{"compound": "RbBaFeH6", "space_group": "F-43m", "method": "r²SCAN", "average Bader volume of Rb [Å^3]": 25.0, "average Bader volume of Ba [Å^3]": 28.2, "average Bader volume of Fe [Å^3]": 11.1, "average Bader volume of H [Å^3]": 10.7}
{"compound": "La2AlSi", "space_group": "P2_1/m, monoclinic", "method": "r²SCAN", "average Bader volume of La [Å^3]": 26.8, "average Bader volume of Al [Å^3]": 24.5, "average Bader volume of Si [Å^3]": 33.3}